Simulation summary

- hexagonal molybdenum monocarbide [P-6m2, #187], titanium diffusing by the vacancy mechanism, substituting for Mo, as a complex with a vacant Mo site: RPBE on r2SCAN geometries (remark: the same calculation in r2SCAN missed its lab check) Q at fixed vacancy concentration 2.65 eV